First-principles data

r2SCAN+D3(BJ) gives HfNb2Se6 (space group P-31m) (remark: without LO-TO splitting) a highest optical phonon frequency at Γ of 278 cm-1.

CAM-B3LYP predicts that zinc-blende InP (space group F-43m) (-1.5% biaxial strain in the (110) plane) has a computed Eg^dir of 3.817 eV. Experimentally, unstrained InP (sphalerite, F-43m) has a band gap of 1.3 eV.

PBEsol predicts that GeTeSe (space group P3m1) has a crystallographic density Dx of 6.545 g/cm3, a mean NN distance of 2.753 Å, an average distance d_avg from Te to the 6 nearest atoms of 2.963 Å and an average distance d_avg from Se to the 6 nearest atoms of 2.915 Å. As measured, GeTeSe (β) has a density of 5.2 g/cm³ (phase obtained by shock compression).

rSCAN gives CoMn (space group Pm-3m) a density of states within about 0.2 eV of the Fermi energy of 0.833 states/eV per atom, a mean magnitude of the group velocity on the Fermi surface of 3.424 10⁵ m/s, a spin polarization near the Fermi level of 66.15 % and a maximum local spin moment of 3.233 μB.

PBEsol gives TaTi2N3 (space group P63mc) a softest optical mode frequency at q = 0 (negative if unstable) of 25.30 cm-1.

optB88-vdW predicts that rutile SnO2 (space group P42/mnm) (+2% biaxial strain in the (100) plane) has a strain-induced change in total energy of 7.417 meV/atom and an average in-plane stress (σxx + σyy)/2 (tensile > 0) of 4.833 GPa.

r2SCAN gives PtAu4 (space group I4/m) (+1.5% biaxial strain in the (100) plane) a c-axis length of 4.168 Å, a crystallographic density Dx of 19.08 g/cm3, a mean NN distance of 2.844 Å, a min. Pt–1NN distance of 2.850 Å, a distance from platinum to the furthest atom in its first coordination sphere of 2.932 Å and a (100) out-of-plane strain of -2.389 %.

PET-OMAD-S (machine-learned potential) gives ordered Mg0.8Zn0.2O (space group Immm) (at 8 GPa) an atomic volume of 9.0 Å³/atom.